Simulation summary

Ti<sub>4</sub>Zr [No. 12], W<sub>Ti</sub>, substitution level 1/24 / PET-OMat-S (machine-learned potential) / substitution energy 0.5 eV
alpha-MoNiO<sub>4</sub>, H<sub>O</sub> (site 5 of 5), substitution level 1/16 / r²SCAN+rVV10 / substitution energy 3.8 eV
Al<sub>2</sub>In<sub>5</sub>PAs<sub>6</sub> [No. 44], Sn<sub>In</sub> (site 2 of 5), substitution level 1/10 / vdW-DF3-opt1 (remark: doubtful: it includes the strain energy of another functional's geometry) / substitution energy 1.0 eV
Fe<sub>4</sub>CaSr<sub>3</sub>O<sub>12</sub> [No. 38], Ba<sub>Sr</sub> (site 3 of 3), substitution level 1/6 / HSE06 / substitution energy 0.6 eV
Ti<sub>3</sub>ZrHf<sub>2</sub>N<sub>6</sub> [No. 156], substitutional vanadium on the hafnium site (site 2 of 2), substitution level 1/8 / r2SCAN (remark: doubtful) / substitution energy 1.5 eV
VLuO<sub>4</sub> [No. 15], Bi<sub>V</sub>, substitution level 1/4 / OFR2 (remark: doubtful: it includes the strain energy of another functional's geometry) / substitution energy 6.6 eV
purple plague (AuAl2) [Fm-3m], Ga substituting for Al, 1 in 16 / r2SCAN / substitution energy 0.4 eV
Au<sub>3</sub>Ca<sub>4</sub>Sb [No. 139], Ag<sub>Au</sub> (14-fold site), substitution level 1/12 / PBEsol / substitution energy 0.8 eV
Zn<sub>4</sub>BeTe<sub>5</sub> [No. 160], Ga<sub>Zn</sub> (site 3 of 4), substitution level 1/16 / HSE06 (remark: doubtful: it includes the strain energy of another functional's geometry) / substitution energy 1.5 eV
Ti3Ni4 [R-3], Pb substituting for Ti, 1 in 12 / HSE06 (remark: doubtful: the cells may differ in a second way, such as a distortion that only some of them made, so their differences needn't come from the stated change) / substitution energy 0.8 eV
In<sub>3</sub>Sc<sub>3</sub>Y<sub>2</sub>N<sub>8</sub> [No. 12], Pb<sub>Y</sub>, substitution level 1/4 / HSE06 / substitution energy 7.2 eV
Bi<sub>3</sub>Te<sub>2</sub>S [No. 164], Nb<sub>Bi</sub> (next to 3 S), substitution level 1/18 / HSE06 (remark: doubtful: it includes the strain energy of another functional's geometry) / substitution energy -0.5 eV